Computed values

orthorhombic GaK3P2 (#72) by r2SCAN → magnetic moment 0.00 μB/atom
hexagonal B2Ca2F2La2O7 (#189) by r2SCAN → volume 12.8 Å³/atom
trigonal BaH3Sr (#156) by r2SCAN → magnetic moment 0.11 μB/atom
SrIn3 (P63/mmc) by r2SCAN → width of the hyperbolic range of photon energy 0.00 eV, chroma C* 6, lightness L* 87, redness a* 0.00, yellowness b* 6, least plasma energy over polarisations 4.59 eV